Simulation summary

When Zr(OEt)4 adsorbed on bare Cu(111) (coverage 0.67 per nm², intact) is calculated with r2SCAN+rVV10, the shortest bond from adsorbate Zr to surface Cu is 2.94 Å, the shortest bond from adsorbate O to surface Cu is 2.01 Å, the largest Δr(Zr–O) upon adsorption is 0.148 Å and the largest Δr(C–O) upon adsorption is 0.031 Å.